Calculated properties

- SrCaO2 (space group R-3m), (2+2) SL: MACE-MPA-0+D3(BJ) (machine-learned potential) shear modulus (Hill average) 68.03 GPa, Young's modulus (Hill average) 166.3 GPa, Poisson's ratio (Hill average) 0.223, longitudinal speed of sound in a polycrystal 6.651 km/s, transverse speed of sound in a polycrystal 3.972 km/s, elastic Debye temperature 526.3 K
- Ta4CoNi (space group Cmmm), 2 + 2 superlattice: EAM (force field) shear modulus (Hill average) 50.10 GPa, Young's modulus (Hill average) 136.3 GPa, Poisson's ratio (Hill average) 0.361, longitudinal speed of sound in a polycrystal 3.923 km/s, transverse speed of sound in a polycrystal 1.831 km/s, elastic Debye temperature 245.7 K
- MoWIr2Co4 (space group Amm2), (1+1) SL: MACE-MPA-0 (machine-learned potential) shear modulus (Hill average) 145.6 GPa, Young's modulus (Hill average) 373.6 GPa, highest zone-centre vibration of the computed cell 233.8 cm⁻¹, Poisson's ratio (Hill average) 0.283, longitudinal speed of sound in a polycrystal 5.731 km/s, transverse speed of sound in a polycrystal 3.153 km/s
- MnCoFe2 (space group P4/mmm), (1+1) SL: MEAM (force field) shear modulus (Hill average) 78.47 GPa, Young's modulus (Hill average) 205.7 GPa, Poisson's ratio (Hill average) 0.311, longitudinal speed of sound in a polycrystal 5.997 km/s, transverse speed of sound in a polycrystal 3.143 km/s, elastic Debye temperature 459.9 K
- Sc4Fe4Si3Ge (space group Pm): PET-OMat-S (machine-learned potential) shear modulus (Hill average) 61.68 GPa, Young's modulus (Hill average) 160.2 GPa, highest zone-centre vibration of the computed cell 380.6 cm⁻¹, Poisson's ratio (Hill average) 0.299, longitudinal speed of sound in a polycrystal 6.437 km/s, transverse speed of sound in a polycrystal 3.447 km/s
- Hf2NiCu3Ga2 (space group P3m1): PET-OMat-S (machine-learned potential) shear modulus (Hill average) 59.27 GPa, Young's modulus (Hill average) 155.2 GPa, elastic constant C11 213.1 GPa, elastic constant C12 106.9 GPa, elastic constant C13 91.22 GPa, elastic constant C33 218.8 GPa
- MgSnPAs (space group Cc): PET-MAD-S 1.6+D3(BJ) (machine-learned potential) shear modulus (Hill average) 23.59 GPa, Young's modulus (Hill average) 62.12 GPa, Poisson's ratio (Hill average) 0.317, longitudinal speed of sound in a polycrystal 4.707 km/s, transverse speed of sound in a polycrystal 2.438 km/s, elastic Debye temperature 274.1 K
- NbVCr4 (space group F-43m), 1 + 1 superlattice: SevenNet-l3i5 (machine-learned potential) shear modulus (Hill average) 43.90 GPa, Young's modulus (Hill average) 122.0 GPa, highest zone-centre vibration of the computed cell 411.7 cm⁻¹, Poisson's ratio (Hill average) 0.389, longitudinal speed of sound in a polycrystal 5.681 km/s, transverse speed of sound in a polycrystal 2.421 km/s